{"formula": "orthorhombic ZrSi (001)/rhombohedral Bi (01-12) junction, coincidence cell 3", "xc": "r2SCAN+rVV10", "interfacial work of separation [J/m²]": 1.34, "minimum interfacial distance [Å]": 2.84, "ΔΦ (film relative to the substrate) [eV]": -0.539}
{"formula": "cubic LaMg2 (110)/cubic ZnTe (110) junction", "xc": "r2SCAN+rVV10", "remark": "this method failed a lab check: work of separation", "interfacial work of separation [J/m²]": 1.54}